Simulation summary

According to MACE-MPA-0 (machine-learned potential), In2Al5As6P (space group R3m) has a shear modulus (Hill average) of 29.78 GPa, a Young's modulus (Hill average) of 78.66 GPa, an elastic constant C11 of 123.9 GPa, an elastic constant C12 of 53.30 GPa, an elastic constant C13 of 42.46 GPa and an elastic constant C33 of 132.7 GPa. At the DFT (PBEsol) level, In6Al2O (space group Fm-3m) (constrained to the Sc6Al2O lattice) shows a mean distance to the nearest neighbour of 2.433 Å and a mean distance from the In site to its first shell of neighbours of 2.244 Å. According to EV93, Sn4Se3SC4N4F4 (space group Pm) ((001) in-plane biaxial strain of +1.5%, no out-of-plane cell relaxation) has a calculated smallest direct gap of 2.977 eV. According to PBEsol+DMFT, titanium monosulphide (space group P63/mmc) has a largest lasting moment of a d shell in the paramagnet of 0.215 μB, a largest instantaneous moment of a d shell of 1.622 μB and a mass enhancement of the quasiparticles of 1.288. According to HSE03, YPd2Mg3 (space group P6/mmm) has a density of states within about 0.2 eV of the Fermi level of 0.548 states/eV per atom. According to DFT (PBEsol), Mn2CoPd3 (space group Cmmm) (constrained to the Mn2CoNi3 lattice) has a density of states within about 0.2 eV of the Fermi level of 1.345 states/eV per atom, a spin polarisation near the Fermi level of 26.95 % and a largest spin moment on one atom of 2.335 μB. At the r2SCAN meta-GGA level, Co3Ru2 (space group P4/mmm) shows a density of 10.55 g/cm³, a mean distance to the nearest neighbour of 2.527 Å, a lattice constant a of 2.597 Å, a lattice constant c of 17.69 Å and a mean distance from the Ru site to its 12 nearest neighbours of 2.580 Å. According to TASK, NaLi3O4 (space group P-1) (P-1 ordered phase, 56% dissimilar pairs) has a mean electron effective mass of 1.31 m_e.